Simulation summary

We ran PBEsol on neutral F at an interstitial site (F_i) in tetragonal K3Ta2NbO9 (P4/mmm) (calculated in a cell of 30 atoms) and found that its largest displacement of a host atom is 1.207 Å.